First-principles data

compound & space group & case & functional & work function [eV] & experiment \\
\hline
bcc iron & - & (001) slab, slab thickness = 4.2 Å & r2SCAN+rVV10 & 3.77 & work function = 4.4 eV ((001) face, approximate value) \\
CoCu & P$\bar{6}$m2, no. 187 & (11$\bar{2}$0) slab, slab thickness = 6.1 Å & PBEsol & 4.62 & - \\
CuAl$_3$ & P4/mmm, no. 123 & (110) slab, slab thickness = 5.9 Å & PBE & 4.48 & - \\
TiCoCuAl & P4mm, no. 99 & (110) slab, slab thickness = 4.0 Å & PBE & 4.27 & - \\
TaPtAl$_2$ & Pmc2$_1$, no. 26 & (010) slab, slab thickness = 17.0 Å & LDA & 4.28 & - \\
AlP (aluminium phosphide) & R$\bar{3}$m, no. 166 & (0001) slab, slab thickness = 19.7 Å & HSE06 & 4.52 & - \\
Nb3Br8 & R-3m & sheet, 3 layers & PBE+D3(BJ) & 4.39 & - \\
HfPtGe$_2$ & Pmn2$_1$, no. 31 & (100) slab, slab thickness = 5.8 Å & r2SCAN & 4.44 & - \\
Pt$_2$NiCuAl$_5$ & P3m1, no. 156 & (11$\bar{2}$0) slab, slab thickness = 6.1 Å & PBE & 4.36 & - \\
ZrTe$_2$ (zirconium ditelluride) & P$\bar{3}$m1, no. 164 & 2D sheet, layer count 2 & PBE+D3(BJ) & 4.88 & - \\
CaMnSi & P4/nmm, no. 129 & (100) slab, slab thickness = 9.8 Å & PBE & 3.41 & - \\
B31 nickel monosilicide & - & (100) slab, slab thickness = 7.7 Å & RPBE & 4.59 & NiSi (Pnma): work function = 4.84 eV \\